First-principles data

- tetragonal intermetallic CuAl2 in No. 140, Cl hopping between interstitial positions, ∥ [001] (fastest axis), P_Cl2 = 1 bar, hypothetical dilute solid solution with no compound formed: r2SCAN + harmonic transition-state theory (remark: not checked against measurements) log10 permeability in atoms/(m·s) at 100 °C -14.5, log10 permeability in atoms/(m·s) at 400 °C -0.2, log10 permeability in atoms/(m·s) at 800 °C 6.5
- gas-phase reaction Al(CH3)3 + Si(OH)(OSiH3)3 → Al(OSi(OSiH3)3)(CH3)2 + CH4, second reactant: a molecular model of a lone silanol; surface modeled: silica: ωB97X-D3(BJ) r_H–C (new bond in product 2) 1.10 Å, Mayer bond order between the newly bonded H and C atoms in the second product 1.00
- In-terminated InAs(001) capped with HfO2, In atom (bonded to 2 O at 2.02 to 2.17 Å and 2 As at 2.65 to 2.69 Å; 0.5 Å into the InAs from the interface) in a stack: HSE06 ΔSCF (remark: atoms' shifts narrowly missed their lab check; one small model of the interface) In 3d BE shift (reference: mean peak position inside the InAs) 0.11 eV
- the reaction NH3* + Cl* → NH2* + HCl* on Rh(111) precovered with 6.0 Cl per nm², 1.01 nm² cell: optB88-vdW//rev-vdW-DF2 (remark: the same calculation in rev-vdW-DF2 missed its lab check on clean surfaces' barriers) activation energy relative to the separately adsorbed reactants 2.04 eV, E_a of the reverse step, with the products adsorbed apart as the reference 0.63 eV
- gaseous CH3C≡CH, name: propyne: binary-encounter-Bethe (BEB) theory on Hartree-Fock orbitals with an ωB97M-V threshold (remark: not checked against measurements) electron energy at which the ionization cross section peaks 72 eV
- α-Al2O3, interstitial Fe atom (Fe_i), defect charge +2, conc. 1E20 cm-3, w/o free-carrier scattering, directional avg.: PBEsol (partly with r2SCAN force constants) + T-matrix and Boltzmann transport (remark: the same calculation in r2SCAN missed its lab check on dopants that give free carriers; the defect's scattering is probably a little low) κ_ph at 300 K for a 20 nm phonon-boundary scattering length 10.3 W/m·K, κ_ph at 300 K for a 100 nm phonon-boundary scattering length 16.3 W/m·K, κ_ph at 300 K for a 1000 nm phonon-boundary scattering length 24.0 W/m·K
- single gas-phase pair of neutral Be and Hf atoms, lowest-energy state found, with respect to the isolated atoms: scalar-relativistic ωB97M-V (remark: not checked against measurements; lacks spin-orbit coupling, which matters here) pair potential V(r) at r = 0.7 Å 156.5 eV, pair potential V(r) at r = 0.8 Å 96.10 eV, pair potential V(r) at r = 0.9 Å 59.39 eV, pair potential V(r) at r = 1 Å 36.94 eV, pair potential V(r) at r = 1.1 Å 23.31 eV, pair potential V(r) at r = 1.2 Å 15.10 eV
- orthorhombic ordered Hf0.5Zr0.5O2 in No. 65, Zn replacing Zr (Zn_Zr): DD-RSH-CAM highest stable charge state 3 e, lowest stable defect charge state -2 e
- Cd-doped wurtzite ZnO with Cd on 25% of cation sites, (0001) thin film under -2% biaxial strain, one quasirandom Zn36Cd12O48 supercell, monodomain state: DFT-r2SCAN (remark: not checked against measurements) e33 piezoelectric coefficient 1.13 C m⁻², e31 piezoelectric coefficient -0.79 C m⁻², e15 piezoelectric coefficient -0.61 C m⁻², piezoelectric stress constant e31,f of a clamped thin film -1.38 C m⁻²
- tetragonal tungsten silicide WSi2 in No. 139, unsupported (101) film with a thickness of 1.78 nm, made, atomic layers: 18, termination: Si on W (both surfaces), as-cut outer layer spacing: 0.99 Å: DFT-r2SCAN (remark: not checked against measurements) energy per atom relative to the bulk crystal at 0 K 0.213 eV/atom, surface excess energy based on nominal area at 0 K 2.26 J/m²
- gas-phase reaction GaH3 + NH3 → GaH2(NH2) + H2: PBE0-D3(BJ) (remark: not checked against measurements; the barrier from the reactants' complex may be much higher) single-step enthalpy barrier at 298 K from separated reactants 51.6 kJ/mol, S(TS) − ΣS(separated reactants) at 298 K and 1 bar, one step -133 J/(mol K)
- adlayer of IrCp on Ir(211), 1.82 nm² surface supercell: RPBE//rev-vdW-DF2 (remark: not checked against measurements; a forced packing, past saturation) mean formation energy per adsorbate at 4.9 per nm², against Ir(s), CH4(g) and H2(g) 7.15 eV
- 4H-polytype SiC, (0001) surface with bilayer steps, remaining dangling bonds terminated by H, reaction SiF4(g) → SiF3* + F* (dissociative adsorption; SiF3 goes to the C atom and F to the Si atom) at an atom of a step's edge and a top atom bonded to it (bare C and bare Si), surface cell area 2.62 nm²: ωB97M-V//r2SCAN+rVV10 (remark: r2SCAN+rVV10 missed its lab check on barriers) E_a (relative to the adsorbed state) 0.05 eV, TS energy vs. separated reactants -0.36 eV, reverse activation energy 2.39 eV, overall barrier height, largest energy difference between any state and a later, higher one 0.05 eV
- TiI4/c-TaN(100), clean surface, distorted, coverage 0.65 × 10¹⁴ cm⁻², molecular state: rev-vdW-DF2 (remark: distant slab atoms move, so it may depend on the cell's size; the thin slab distorts; the surface is metastable, as it has a lower form) shortest adsorbate–surface Ti–N distance 1.98 Å
- ferroelectric LiTaO3, Ru replacing Ta (Ru_Ta): DFT-HSE06 nearest-neighbour Ru–O distance, charge state 0 1.88 Å, Ru dopant offset from the lattice site at q = 0 0.04 Å, nearest-neighbour Ru–O distance, charge state -1 1.89 Å, Ru dopant offset from the lattice site at q = -1 0.08 Å, nearest-neighbour Ru–O distance, charge state -2 2.00 Å, Ru dopant offset from the lattice site at q = -2 0.10 Å
- F-substituted H:Si(100)-(2×1) (6.8 F/nm² replacing H, originally one H per dimer atom), recoil ejection of SiF from the surface, center-of-mass impulse on SiF along the outward normal, with its Si atom 1.51 Å below the highest atom and 3 Si-Si bonds to the substrate, cell area 1.18 nm², T = 0 K: r2SCAN molecular dynamics (remark: this method missed its lab check on differences between elements' cohesive energies; the threshold for a recoil of one of its atoms alone could be quite different) threshold recoil energy 8.16 eV, ratio of the threshold recoil energy T_th to the fixed-atom removal energy E_rem 1.30
- cubic magnesium oxide MgO in No. 225, interstitial B atom (B_i), [defect] = 1×10²⁰ cm⁻³, q = +3, ignoring scattering from mobile carriers: r2SCAN + T-matrix and Boltzmann transport (remark: this method missed its lab check on dopants that give free carriers; the defect's scattering is probably a little low) lattice thermal conductivity reduction at 300 K 34 %, added lattice thermal resistivity Δ(1/κ_L) at 300 K 9.5 m K/kW
- Rh2Zn11 in I-43m: rev-vdW-DF2 maximum phonon frequency without LO-TO splitting 237 cm^-1, zero-point energy 0.025 eV/atom, lattice vibrational entropy at T = 298 K per mol of formula units 502.2 J/(mol K)
- clean W(110) surface, TaCl5 adsorbed on a full inhibitor layer of aniline (bound by aniline → C6H6N* + ½ H2; 2.0 per nm²), 1.48 nm² surface unit cell: transition-state theory on rev-vdW-DF2//r2SCAN+rVV10 (remark: not checked against measurements; the inhibitors move aside, over an unknown barrier; with estimated vibrations) Arrhenius activation energy of molecular desorption at 400 °C 2.23 eV, log10 of the first-order rate constant for molecular desorption in s⁻¹ at 250 °C -3.7, log10 of the first-order rate constant for molecular desorption in s⁻¹ at 400 °C 1.1, log10 of the first-order rate constant for molecular desorption in s⁻¹ at 550 °C 4.2
- orthorhombic iridium silicide IrSi (001) surface in No. 62, outer planes as cut: Si/Ir/Ir/Si at depths of 0.0/0.9/1.4/2.3 Å, axes: 5.6 × 3.3 × 6.3 Å: optB88-vdW//rev-vdW-DF2 (remark: not checked against measurements) surface formation energy 2.21 J/m²
- TiAl(110) (γ phase, Al termination) with W on one top-plane Al site, reference cell for Miller indices: 4 atoms: rev-vdW-DF2 h_W above the clean-surface top atomic plane -0.08 Å, W displacement from the ideal lattice site 0.08 Å, shortest W–Ti distance 2.60 Å, shortest W–Al distance 2.67 Å, Bader net atomic charge Q(W) -1.43 e, maximum host-atom displacement Δr_max 0.17 Å
- gaseous Co(acac)(CO)2, acac: acetylacetonato: ωB97M-V//PBE0-D3(BJ) (remark: a ground state's spin is unsure) ground-state spin multiplicity (2S+1) 3
- a regular Si-Si bond with added F near the interface of SiO2 on Si(001), 0.2 Å into the amorphous SiO2 from interface 2: DFT-HSE06 (remark: one site in one model; not checked against measurements) E_bind (E_F at Si VBM, relative to interstitial F at 7.0 Å depth in Si, positive = bound) 0.91 eV, binding energy relative to interstitial F at a depth of 7.0 Å in the Si (positive if bound) with the Fermi level at Si midgap 0.91 eV
- Sb atom adsorbed on free-standing graphene containing a divacancy with 4 N-for-C substitutions around its edge, adatom at its binding site: r2SCAN+rVV10 QTAIM charge of Sb 1.77 e, Hirshfeld-partitioned spin magnetization on Sb 0.00 Bohr magnetons, net spin moment 0 Bohr magnetons, r_min(Sb–N) 2.14 Å